First-principles data

Calculations on the elementary step cyclo[CH(SiCl)CHCHCHCH]* → (Cp)* + SiCl* on Mo/Si-terminated (110) tetragonal MoSi$_2$ with r2SCAN+rVV10//rev-vdW-DF2 (remark: not checked against measurements) yield an energy change of the surface reaction, each species adsorbed on its own of 0.21 eV.
Calculations on the reaction Ir(MeCp)* + H* → Ir* + MeCpH* on Ir(100) (MeCpH: 1-methylcyclopentadiene) with RPBE//rev-vdW-DF2 (remark: this method puts whole depositions too far uphill) yield an energy change of the surface reaction, each species adsorbed on its own of 1.24 eV.